Computed values

With r²SCAN, we obtain for La3N2Cl in P6_3/mmc an absorption of a small sphere in water (400 to 700 nm) of 20 μm²/μm³ and an absorption of a small sphere in water (700 to 1350 nm) of 16 μm²/μm³.
Calculations on Sr2AuGe in P2_1/m with r²SCAN yield an absorption of a small sphere in water (400 to 700 nm) of 25 μm²/μm³ and an absorption of a small sphere in water (700 to 1350 nm) of 5.1 μm²/μm³.
With r²SCAN, we obtain for Y3Cu4P4O2 in I4/mmm an absorption of a small sphere in water (400 to 700 nm) of 10 μm²/μm³ and an absorption of a small sphere in water (700 to 1350 nm) of 8.5 μm²/μm³.
Calculations on FeRh4AgGa2 in P4/mmm with r²SCAN yield an absorption of a small sphere in water (400 to 700 nm) of 13 μm²/μm³ and an absorption of a small sphere in water (700 to 1350 nm) of 4.2 μm²/μm³.
Calculations on TaNb6Ir in Cmmm with r²SCAN yield an absorption of a small sphere in water (400 to 700 nm) of 12 μm²/μm³ and an absorption of a small sphere in water (700 to 1350 nm) of 3.0 μm²/μm³.
With r²SCAN, we obtain for AgMo6Se8 in R-3 an absorption of a small sphere in water (400 to 700 nm) of 8.0 μm²/μm³ and an absorption of a small sphere in water (700 to 1350 nm) of 3.0 μm²/μm³.
With r²SCAN, we obtain for Ca2Rh4PdAs3 in P-4m2 an absorption of a small sphere in water (400 to 700 nm) of 19 μm²/μm³ and an absorption of a small sphere in water (700 to 1350 nm) of 5.4 μm²/μm³.
With r²SCAN, we obtain for Y2RuAg in Fm-3m an absorption of a small sphere in water (400 to 700 nm) of 21 μm²/μm³ and an absorption of a small sphere in water (700 to 1350 nm) of 5.7 μm²/μm³.
With r²SCAN, we obtain for Mg2Zn11 in Pm-3 an absorption of a small sphere in water (400 to 700 nm) of 5.4 μm²/μm³ and an absorption of a small sphere in water (700 to 1350 nm) of 2.5 μm²/μm³.
With r²SCAN, we obtain for Pd2PtGe2 in Cmc2_1 an absorption of a small sphere in water (400 to 700 nm) of 18 μm²/μm³ and an absorption of a small sphere in water (700 to 1350 nm) of 4.7 μm²/μm³.
Calculations on Ta2Co2RuIrZn2 in P-4m2 with r²SCAN yield an absorption of a small sphere in water (400 to 700 nm) of 8.3 μm²/μm³ and an absorption of a small sphere in water (700 to 1350 nm) of 4.2 μm²/μm³.
With r²SCAN, we obtain for SrMg11Al in C2/m an absorption of a small sphere in water (400 to 700 nm) of 8.5 μm²/μm³ and an absorption of a small sphere in water (700 to 1350 nm) of 2.2 μm²/μm³.
Calculations on YPdCu in Cmcm with r²SCAN yield an absorption of a small sphere in water (400 to 700 nm) of 21 μm²/μm³ and an absorption of a small sphere in water (700 to 1350 nm) of 5.8 μm²/μm³.
Calculations on Sc2ZrRu in Immm with r²SCAN yield an absorption of a small sphere in water (400 to 700 nm) of 14 μm²/μm³ and an absorption of a small sphere in water (700 to 1350 nm) of 5.1 μm²/μm³.
With r²SCAN, we obtain for BaMg3Ag in P6_3/mmc an absorption of a small sphere in water (400 to 700 nm) of 25 μm²/μm³ and an absorption of a small sphere in water (700 to 1350 nm) of 6.1 μm²/μm³.
Calculations on Ni3PtGa2 in Cmmm with r²SCAN yield an absorption of a small sphere in water (400 to 700 nm) of 19 μm²/μm³ and an absorption of a small sphere in water (700 to 1350 nm) of 3.9 μm²/μm³.
Calculations on CaYGa2 in P4/mmm with r²SCAN yield an absorption of a small sphere in water (400 to 700 nm) of 13 μm²/μm³ and an absorption of a small sphere in water (700 to 1350 nm) of 6.0 μm²/μm³.
With r²SCAN, we obtain for Zr2CrRh in P4/mmm an absorption of a small sphere in water (400 to 700 nm) of 14 μm²/μm³ and an absorption of a small sphere in water (700 to 1350 nm) of 3.9 μm²/μm³.
With r²SCAN, we obtain for La4ZnGeO in Cmcm an absorption of a small sphere in water (400 to 700 nm) of 22 μm²/μm³ and an absorption of a small sphere in water (700 to 1350 nm) of 5.9 μm²/μm³.
Calculations on Cu7Al3 in C2/m with r²SCAN yield an absorption of a small sphere in water (400 to 700 nm) of 20 μm²/μm³ and an absorption of a small sphere in water (700 to 1350 nm) of 2.5 μm²/μm³.
With r²SCAN, we obtain for Y2PtAgGa4 in Amm2 an absorption of a small sphere in water (400 to 700 nm) of 14 μm²/μm³ and an absorption of a small sphere in water (700 to 1350 nm) of 4.6 μm²/μm³.
Calculations on USb in Pm-3m with r2SCAN+rVV10 yield an absorption of a small sphere in water (400 to 700 nm) of 13 μm²/μm³ and an absorption of a small sphere in water (700 to 1350 nm) of 4.2 μm²/μm³.
Calculations on Zr3Ag5 in P4/mmm with r²SCAN yield an absorption of a small sphere in water (400 to 700 nm) of 17 μm²/μm³ and an absorption of a small sphere in water (700 to 1350 nm) of 3.8 μm²/μm³.
Calculations on Hf2ZrInN in P4/mmm with r²SCAN yield an absorption of a small sphere in water (400 to 700 nm) of 10 μm²/μm³ and an absorption of a small sphere in water (700 to 1350 nm) of 6.1 μm²/μm³.